Simulation summary

Q: What does r2SCAN give for P at the Σ7 (321)[-111] symmetric tilt grain boundary in bcc W (one solute atom per 0.94 nm²) (remark: this method missed its lab check)?
A: The E$_{seg}$ at the most favorable segregation site, relative to a substitutional site in bulk W (negative if bound) is -2.62 eV.